Computed values

When ZrN (Fm-3m) (in tension along [210], other stresses relaxed) is calculated with PBEsol (remark: not checked against measurements), the ε_eng at peak tensile stress is 16.2 %.